First-principles data

[rev-vdW-DF2] reaction AlH(Me-amd)* → AlH* + Me-amd* on Al/Cu-terminated η2-CuAl(001) (axes b < c < a), Me-amd: N,N'-dimethylacetamidinate: d(Al–N) at the transition state for the bond being cleaved = 2.73 angstrom, modulus of the imaginary harmonic frequency of the transition structure on a rigid slab = 61 cm-1, transition-state net Bader charge of the adsorbate = -0.98 e, zero-point energy correction to the forward activation energy = 0.01 eV
[PBEsol on HSE06 geometries] monoclinic HfO2 [P21/c], S on O's site next to Ti on Hf's site, charge +1, spin 1/2, on the O site with 3 Hf at a mean 2.08 Å, about C1 symmetry, nucleus: S with 1 O at 2.27 Å, 1 Ti at 2.32 Å and 3 Hf at 2.49 to 2.87 Å, part of the defect and with the most spin (remark: this charge is never the stable one): ³³S nuclear quadrupole coupling constant = -29.3 MHz, N↑ − N↓ in the atom's Voronoi cell = 0.465 electrons
[HSE06 ΔSCF on r²SCAN+rVV10 geometries] Si(100)-(2×1), with one H on each dimer atom, N atom (in C6H18N3V; bonded to 2 C and V; one of 3 alike) of the adsorbed product of the step Si-H* + V(NMe2)4 → Si-V(NMe2)3* + HNMe2, coverage 0.85 per nm² (remark: not checked against measurements; the product may have lower forms): N 1s chemical shift referenced to the nitrogen atom bonded to 3 H in the free NH3 molecule = -2.89 eV
[ωB97X-D3(BJ)] gas-phase conversion of SiH2Cl2 to SiHCl2OCH2CH3 via protonolysis by CH3CH2OH with release of H2: molar reaction entropy Δ_rS at T = 298 K and p = 1 bar = -45.9 J/(mol K), zero-point vibrational energy contribution to the heat of reaction = -17.3 kJ mol⁻¹
[r²SCAN+rVV10] InF3(01-12), ligand transfer F* + SiCl2(CH3)2 → Cl* + SiFCl(CH3)2, which hands Cl to a top In atom (originally bonded to 6 F), 1.17 nm² cell (remark: not checked against measurements): energy of the most stable bound configuration located relative to reactants at infinite separation = -1.46 eV, reaction energy from the most strongly bound state found to the separated products = 0.67 eV
[RPBE on rescaled r²SCAN geometries] TaC [Fm-3m], free-standing 0.39 nm thick (111) film, 3 atomic layers, both faces Ta-terminated, 300 K, current along [10-1] (remark: not checked against measurements): ballistic conductance per width G/W at -0.2 eV relative to the Fermi level = 6.32 G₀/nm, ballistic conductance per width G/W at -0.1 eV relative to the Fermi level = 5.07 G₀/nm, ballistic conductance per width G/W at +0.1 eV relative to the Fermi level = 4.09 G₀/nm, ballistic conductance per width G/W at +0.2 eV relative to the Fermi level = 4.44 G₀/nm
[r²SCAN] Ir [Fm-3m], cleavage through a sheet of Ti on Ir sites in the (111) plane, 3.91 Ti per nm² or 1 per 4 primitive cells of the plane, neutral cell, cut between atomic planes 2.22 Å apart (remark: not checked against measurements): relaxed W_sep (total for the two surfaces) = 5.31 J m-2
[r²SCAN] WC [P-6m2], WC-type structure, under a constant hydrostatic pressure of 8 GPa, in tension along [2-1-10], other stresses relaxed, stress and strain counted from the hydrostatic state: min. phonon freq. (20% tensile strain, small-supercell q-points, excl. Γ acoustic modes, imaginary if < 0) = 3.58 THz
[TASK on r²SCAN+rVV10 geometries] short-circuited W(110)/Hf0.5Zr0.5O2(001)/W(110) capacitor with a polar Pca2_1 film, 8 cation planes thick, ordered alloy, bcc W strained to fit the film, abrupt single-domain model, polarization counted from cubic fluorite, with 1 O added for each outermost cation at its top interface, polarized away from the top interface (remark: not checked against measurements): out-of-plane electric field in the film (negative when opposite to the polarization) = -0.4 MV/cm
[harmonic transition-state theory on RPBE//rev-vdW-DF2] Al(CH3)2–Cl bond-breaking step Al(CH3)2Cl* → Al(CH3)2* + Cl* on Al-terminated RuAl(100) with 1.9 PF3 nm⁻² preadsorbed, 1.07 nm² cell (remark: may be too fast, as any rise to the separated fragments isn't counted): log10 of the reactive sticking probability at 300 °C, assuming no blocking by the layer = -2.4
[r²SCAN on HSE06 geometries] α-Al2O3 [R-3c], C_{O}-F_{O} associate, charge 0, spin 1/2, about C1 symmetry, nucleus: Al with 4 O at 1.79 to 1.98 Å and 1 C at 1.93 Å, 1.93 Å from the atom with the most spin (remark: the isotropic part lacks core polarization): isotropic component of the aluminum-27 hyperfine interaction = 29.1 MHz, axial part b of the aluminum-27 hyperfine interaction (A∥ = A_iso + 2b) = 4.50 MHz
[r²SCAN ΔSCF on r²SCAN+rVV10 geometries] hydrogen-passivated Si0.5Ge0.5(100)-2×1 surface (one H on each dimer atom), C atom (in C6H18AlN3; bonded to 3 H and N; C-N 1.46 Å; one of 4 alike) of reacted Al(NMe2)3 (inserted into a surface Ge-Si bond), coverage 0.82 per nm² (remark: its lab check passed, but had no case like this; one random arrangement of the alloy; other products may be lower): C 1s core ionization energy (relative to the vacuum level of the surface with no adsorbate, calibrated using one experimental peak) = 289.75 eV
[PBEsol ΔSCF on r²SCAN+rVV10 geometries] bare GaAs(110), surface Ga atom (bonded to 3 As, and to S of the adsorbate; 0.2 Å below the adsorbate-free surface's top heavy atom) beside the adsorbed product of the step H2S → SH* + H* (H2S dissociates at a bond to H), coverage 0.74 per nm² (remark: its lab check passed, but had no case like this; its calibration, in a metal, may not carry over; the product may have lower forms): Ga 2p3/2 core ionization energy (relative to the vacuum level of the surface with no adsorbate, calibrated using one experimental peak) = 1121.61 eV
[r²SCAN+rVV10] α-cristobalite SiO2(101) with 4.9 single silanols per nm², reaction O-H* + AlBr3 → O-AlBr2* + HBr (first ligand exchange), 1.63 nm² cell: new Al-O bond length in the product = 1.71 angstrom
[RPBE//rev-vdW-DF2] elementary step SiClF3* → SiClF2* + F* on the Si-terminated (210) surface of HfSi (cell with b < c < a) (remark: not checked against measurements): Δ_rE for separately adsorbed species = -1.08 eV
[r²SCAN molecular dynamics] bare W(110), one impact of a neutral 35 eV Ar atom, incident along the normal, aimed at a point 0.1 Å from the middle of the widest gap between the top atoms, on a line that passes 1.57 Å from W at the top and 1.73 Å from W at the top, slab at 0 K, depths below the host's highest atom, negative above it (remark: one trajectory, not a mean): depth coordinate of the projectile at time 1 fs = -3.97 angstrom, depth coordinate of the projectile at time 6 fs = -3.32 angstrom, depth coordinate of the projectile at time 11 fs = -2.67 angstrom, depth coordinate of the projectile at time 16.1 fs = -2.02 angstrom, depth coordinate of the projectile at time 21.3 fs = -1.38 angstrom, depth coordinate of the projectile at time 27.2 fs = -0.74 angstrom
[HSE06 ΔSCF on r²SCAN+rVV10 geometries] bare β-Si3N4(0001), C atom (in C5H5Mg; bonded to H and 2 C, and to Si of the surface; one of 2 alike) of reacted MgCp2 (split into C5H5Mg (on N and Si) and C5H5 (on Si)), coverage 0.67 per nm² (remark: its lab check passed, but had no case like this; the surface is metastable, as it has a lower form; other products may be lower): C 1s core ionization energy (relative to the vacuum level of the surface with no adsorbate, calibrated using one experimental peak) = 290.19 eV
[transition-state theory on HSE06-D3(BJ) on r²SCAN+rVV10 geometries] one HF molecule on free-standing graphene with an N_4V_2 defect (a divacancy whose 4 rim atoms are N) (remark: not checked against measurements; rough, by a factor of ten or more; no tunnelling): log10 of the crossing frequency in s⁻¹ through a single pore from the gas at 1 bar, 25 °C = -56.6, log10 of the crossing frequency in s⁻¹ through a single pore from the gas at 1 bar, 400 °C = -22.6
[RPBE at r²SCAN's lattice] cubic Y2O3 [Ia-3], Si on Y's site, charge +2, C1 but nearly C2 symmetry: average Si–O bond length over 4 bonds to the defect Si = 1.696 angstrom
[HSE06 on r²SCAN+rVV10 geometries] cation-deficient rocksalt Zn0.67Mg0.33O with 8.33% Al and 4.17% compensating vacancies on the cation sublattice, stress-free, one quasi-random Zn26Mg16Al4O48 cell (remark: this method missed its lab check): calculated band-gap energy (counting any defect levels) = 3.8 eV
[RPBE//rev-vdW-DF2] the reaction COOH* → CO2* + H* on Rh(211) precovered with 5.6 CO per nm², 1.07 nm² cell (remark: the barrier may be too high, as the path starts above the reactants' lowest state): activation barrier relative to the adsorbed reactant = 1.14 eV, reverse activation energy relative to the separately adsorbed products = 1.43 eV
[GGA-PBEsol] amorphous InGaZnO4 with 6.9 OH/nm², band of the bend of OH bonded to Ga and In (the lower in wavenumber of 2 such; one mode per cell) at the reacting site before the step O-H* + O-SiMe2(NMe2)* → (O)2SiMe2* + HNMe2 (earlier: SiMe2(NMe2)2 binds at O-H and loses NMe2 as HNMe2), 1.2 nm² cell (remark: such values missed their lab check in r2SCAN+rVV10; one small patch, and a learned potential made the glass): ν̃_harm = 1035 cm-1
[RPBE//rev-vdW-DF2] reaction HBr* → Br* + H* on Al-terminated Al3Ta(110) precovered with 7.2 Br per nm², 1.4 nm² cell (remark: the layer has a lower arrangement that the search missed; the surface itself rearranges; may include a further rebuilding of the surface; the saddle is mainly another motion than the bond's breaking): ΔE_TS relative to the clean surface (gas-phase reference for both) = 0.81 eV
[LAK on r²SCAN geometries] amorphous indium-gallium oxide (2:1 In:Ga), In atom (bonded to 6 O; to 5 O without the defect; 3.28 Å from the defect) at interstitial H (charge -1; as a hydroxyl; nearest metals Ga at 2.5 Å, In at 2.5 Å, In at 2.9 Å, In at 2.9 Å and Ga at 2.9 Å) (remark: such values missed their lab check, which had only other elements; a learned potential made the glass; metals trap two of the electrons, and in HSE06 such forms are almost never as stable as charge +1; includes a lasting rearrangement of the glass): ¹¹⁵In NQCC (C_Q) = -332 MHz